First-principles data

dissociative electron ionisation of an isolated RuF(CO)<sub>3</sub> molecule into RuF(CO)<sub>2</sub>⁺, neutral CO and 2 outgoing electrons | r2SCAN-D4//ωB97X-D3(BJ) (remark: not checked against measurements; a ground state's spin is unsure) | thermodynamic threshold energy at 0 K 10.45 eV
amorphous-phase InGaZnO<sub>4</sub>, O atom (bonded to 2 In, 1 Ga and 1 Zn; 3.98 Å from the defect) at interstitial H (charge -1; as H on metal; nearest metals In at 1.8 Å, In at 1.8 Å, Ga at 2.7 Å, Ga at 3.1 Å and In at 3.2 Å) | LAK on r2SCAN geometries (remark: such values missed their lab check; a learned potential made the glass; usually not the lowest form at this charge) | ¹⁷O NMR quadrupolar coupling parameter C_Q 2.34 MHz
CH<sub>3</sub>CH<sub>2</sub>CH<sub>2</sub>CH* → CH<sub>3</sub>CH<sub>2</sub>CH<sub>2</sub>C* + H* on Ru(10-15) | harmonic transition-state theory on rev-vdW-DF2 (remark: this method missed its lab check on barriers) | log10 of the forward rate coefficient in s⁻¹ at 200 °C 12.8 | log10 of the forward rate coefficient in s⁻¹ at 300 °C 12.9 | log10 of the forward rate coefficient in s⁻¹ at 400 °C 13.0 | log10 of the reverse rate constant in s⁻¹ at 300 °C, per site at unit coverages 5.6
N<sub>2</sub>H<sub>4</sub>* → NH<sub>2</sub>NH* + H* on Mo(110) precovered with 8.0 O/nm², 1.12 nm² cell | r2SCAN+rVV10//rev-vdW-DF2 (remark: not checked against measurements) | energy of reaction with all species adsorbed separately -0.85 eV
β-Ga2O3 (C2/m), Te on O's site, on the O site with 4 Ga neighbours at a mean 2.01 Å, net spin 0 μB at charge +6 and 1 μB at charge +5, in a metastable form at charge +5 | HISS (remark: it has rearranged away from the named sites; the same atoms are lower as another defect; one charge is never the lowest (negative U); an unsure charge correction; the host also self-traps holes; such values missed their lab check) | vertical PL energy, valence band hole captured by the defect at q = +5 0.41 eV
Si-C bond-breaking step in wet etching of low-k OSG (modeled by the Si(OSiH<sub>3</sub>)<sub>3</sub>-CH<sub>3</sub> cluster) by aqueous F⁻, 3 further explicit waters, etchant at 1 mol/L, associative path | LC-ωPBE-D3(BJ)/SMD//B3LYP-D4 (remark: this method missed its lab check; B3LYP-D4 and ωB97M-V disagree, so the saddle may be misplaced) | Gibbs free energy barrier at 25 °C (largest rise from the reactants or any preceding minimum) 199.8 kJ mol⁻¹ | log10 of the reaction rate per bond in 1/s from the Eyring equation at 25 °C with 1 M etchant -22.2
bixbyite In<sub>2</sub>O<sub>3</sub> (Ia-3, cubic), interstitial copper atom (Cu<sub>i</sub>), charge +1, no free-carrier scattering, 1e20 defects/cm³ | PBEsol (partly with r2SCAN force constants) + T-matrix and Boltzmann transport (remark: the same calculation in r2SCAN missed its lab check on dopants that give free carriers; the defect's scattering is probably a little low; rough, as an atom is too loosely held to be harmonic) | mode-averaged phonon-defect scattering rate at ν = 0.5 THz 1.7 ns⁻¹ | mode-averaged phonon-defect scattering rate at ν = 1 THz 270 ns⁻¹ | mode-averaged phonon-defect scattering rate at ν = 1.5 THz 160 ns⁻¹ | mode-averaged phonon-defect scattering rate at ν = 2 THz 52 ns⁻¹ | mode-averaged phonon-defect scattering rate at ν = 3 THz 73 ns⁻¹ | mode-averaged phonon-defect scattering rate at ν = 4 THz 71 ns⁻¹
gaseous Ti(O)H2⁺, doublet, rearranged, cation of: dihydridooxotitanium | ωB97X-D3(BJ) | Ti–O distance 1.709 Å | minimum interatomic separation between Ti and H 1.668 Å
the gas-phase reaction Hf(N(CH3)2)4 + Si(NH2)4 → Hf(NHSi(NH2)3)(N(CH3)2)3 + HN(CH3)2, second reactant: a molecular model of an amino group; surface modeled: silicon nitride | transition-state theory with Eckart tunneling on ωB97M-V//ωB97X-D3(BJ) (remark: not checked against measurements; another of the model's groups binds in the highest saddle, which may lie too low; overstated, as the saddle lies below the reactants) | log10 rate constant (cm3 molecule-1 s-1, 100 °C, high-P limit) -12.7 | log10 rate constant (cm3 molecule-1 s-1, 200 °C, high-P limit) -13.5 | log10 rate constant (cm3 molecule-1 s-1, 300 °C, high-P limit) -13.9 | log10 rate constant (cm3 molecule-1 s-1, 400 °C, high-P limit) -14.2
Ni–Ni pair (neutral atoms, isolated), lowest electronic state found, head-on collision, by centre-of-mass energy | scalar-relativistic LDA (remark: not checked against measurements) | minimum interatomic separation R<sub>min</sub> in a collision at 1 eV 1.513 Å | minimum interatomic separation R<sub>min</sub> in a collision at 3 eV 1.454 Å | minimum interatomic separation R<sub>min</sub> in a collision at 10 eV 1.327 Å | minimum interatomic separation R<sub>min</sub> in a collision at 30 eV 1.156 Å | minimum interatomic separation R<sub>min</sub> in a collision at 100 eV 0.940 Å | minimum interatomic separation R<sub>min</sub> in a collision at 300 eV 0.730 Å
substitutional Ga at the Cu site 1.0 Å below the Al-terminated θ-CuAl<sub>2</sub>(001) surface | RPBE on rescaled rev-vdW-DF2 geometries (remark: the same calculation in rev-vdW-DF2 missed its lab check on pure metals) | substitutional impurity formation energy (μ_Ga set by gaseous GaH<sub>3</sub> minus 3/2 H<sub>2</sub>, μ_Cu by bulk solid Cu) -0.69 eV | seg. energy (ref. like site at depth 3.5 Å, negative favors this site) -0.36 eV
Sn in place of one Ni atom 0.3 Å below the Ni/Si-terminated NiSi(111) surface, axes b < a < c, Sn relaxes off the site | r2SCAN+rVV10 on rescaled rev-vdW-DF2 geometries (remark: the same calculation in rev-vdW-DF2 missed its lab check on pure metals; metastable, as the impurity lies lower away from the site; reference state: metastable, as a structure with a displaced host atom lies over 1 eV lower) | seg. energy (ref. like site at depth 4.0 Å, negative favors this site) -3.23 eV
HfZrO4 (Pc), F on O's site next to a vacancy of O, polar orthorhombic phase, Hf and Zr in alternate (001) planes, charge 0, spin 1/2, on the O site with 2 Hf and 1 Zr at a mean 2.11 Å and the O site with 2 Hf and 2 Zr at a mean 2.19 Å, about C1 symmetry, nucleus: Zr with 6 O at 2.07 to 2.25 Å, with the most spin | DD-PBE0 on HSE06 geometries (remark: not checked against measurements) | ⁹¹Zr quadrupole coupling constant C<sub>Q</sub> -24.5 MHz
isolated Sr⁰–Mo⁰ atom pair, lowest electronic state found, relative to the separate atoms | scalar-relativistic MP2 (remark: not checked against measurements) | interaction energy ΔE<sub>int</sub> at 0.4 Å 4663.6 eV | interaction energy ΔE<sub>int</sub> at 0.45 Å 3340.0 eV | interaction energy ΔE<sub>int</sub> at 0.5 Å 2381.8 eV | interaction energy ΔE<sub>int</sub> at 0.6 Å 1310.4 eV | interaction energy ΔE<sub>int</sub> at 0.7 Å 786.5 eV | interaction energy ΔE<sub>int</sub> at 0.8 Å 492.7 eV
gas-phase reaction SiCl3OCH(CH2N(CH3)2)(CH3) → CH3N(CH3)CH2CHCH2 + SiCl3OH | CCSD(T)//PBE0-D3(BJ) (remark: the same calculation in ωB97M-V missed its lab check on main-group barriers) | transition-state enthalpy relative to reactants at 298 K, one step 238.1 kJ mol⁻¹
solid Nb(C5Me5)(C7H7) (C7H7 has SMILES C1=CC=C[CH-]C=C1), molecular crystal, space group Pnma, 4 formula units per primitive cell, hypothetical packing copied from the Ta analogue, an ordered model of a disordered crystal | rev-vdW-DF2 (remark: this method missed its lab check on differences between like compounds; this functional's sublimation energies depend on the pseudopotentials) | sublimation energy at 0 K without ZPE 112.6 kJ mol⁻¹ | subl. enthalpy (298 K, ΔE<sub>static</sub> − 2RT approximation) 107.7 kJ mol⁻¹ | ΔE (crystal → unrelaxed gas-phase molecules) 115.1 kJ mol⁻¹ | molecular relaxation energy (gas-phase minimum minus isolated molecule at its crystal geometry) -2.5 kJ mol⁻¹